DFT results

tetragonal GdTeCl (space group P4/nmm, no. 129) by r²SCAN+rVV10 => average spin moment m$_s$ per Gd site including the moments it induces 7 μB
CaFeOSe (space group Pnma) by r²SCAN => average spin moment m$_s$ per Fe site including the moments it induces 4 μB
EuCuTeF (space group P4/nmm) by r²SCAN+U => average spin moment m$_s$ per Eu site including the moments it induces 6.99 μB
tetragonal CsGdS$_4$ (space group P4/nbm, no. 125) by r²SCAN+rVV10 => average spin moment m$_s$ per Gd site including the moments it induces 7 μB
monoclinic GdAt$_2$Cl (space group C2/m, no. 12) by r²SCAN+rVV10 => average spin moment m$_s$ per Gd site including the moments it induces 7 μB
tetragonal CuAs$_2$O$_4$ (space group P4$_2$/mbc, no. 135) by r²SCAN => average spin moment m$_s$ per Cu site including the moments it induces 1 μB
Mg5CrSe6 (space group C2/m) by r²SCAN => average spin moment m$_s$ per Cr site including the moments it induces 4 μB
triclinic Ca$_2$MgMn$_2$O$_8$·2H$_2$O (space group P$\bar{1}$, no. 2) by r²SCAN+U => average spin moment m$_s$ per Mn site including the moments it induces 2 μB
orthorhombic TaFeSi (space group Pnma, no. 62) by r²SCAN => average spin moment m$_s$ per Fe site including the moments it induces 2.03 μB
tetragonal Ni$_2$IrAu (space group P4/mmm, no. 123) by r²SCAN => average spin moment m$_s$ per Ni site including the moments it induces 0.64 μB, average spin moment m$_s$ per Ir site including the moments it induces 0.62 μB
tetragonal Sc$_2$Ti$_2$GeSi (space group P4mm, no. 99) by r²SCAN => average spin moment m$_s$ per Ti site including the moments it induces 0.70 μB
Ti3Nb3Sn2 (space group R32) by r²SCAN => average spin moment m$_s$ per Ti site including the moments it induces 0.59 μB
monoclinic K$_3$MoF$_7$ (space group Cm, no. 8) by r²SCAN+U => average spin moment m$_s$ per Mo site including the moments it induces 2 μB
LaCrS3 (space group Pnma) by r²SCAN => average spin moment m$_s$ per Cr site including the moments it induces 3 μB
monoclinic Cs$_2$MoBr$_4$Cl$_2$ (space group C2/m, no. 12) by r²SCAN+U+rVV10 => average spin moment m$_s$ per Mo site including the moments it induces 2 μB
trigonal BaPdPtO$_6$ (space group P312, no. 149) by r²SCAN => average spin moment m$_s$ per Pt site including the moments it induces 2 μB
NaTiO2 (space group C2/m) by r²SCAN+U => average spin moment m$_s$ per Ti site including the moments it induces 1 μB
monoclinic Mn$_2$CrO$_4$ (space group C2/c, no. 15) by r²SCAN => average spin moment m$_s$ per Cr site including the moments it induces 2.9 μB
tetragonal ScTaSn (space group P4/nmm, no. 129) by r²SCAN => average spin moment m$_s$ per Sc site including the moments it induces 0.40 μB
V8Fe (space group I4/mmm) by r²SCAN => average spin moment m$_s$ per Fe site including the moments it induces 1.1 μB
CuNi2AsO6 (space group P1) by r²SCAN+U => average spin moment m$_s$ per Cu site including the moments it induces 1 μB
monoclinic BaSr$_2$Cr$_2$O$_8$ (space group C2, no. 5) by r²SCAN+U => average spin moment m$_s$ per Cr site including the moments it induces 1 μB
cubic Ag$_3$Mg$_4$F$_{12}$ (space group Im$\bar{3}$, no. 204) by r²SCAN => average spin moment m$_s$ per Ag site including the moments it induces 0.33 μB
Ti2VO6 (space group P42/mnm) by r²SCAN+U => average spin moment m$_s$ per V site including the moments it induces 1 μB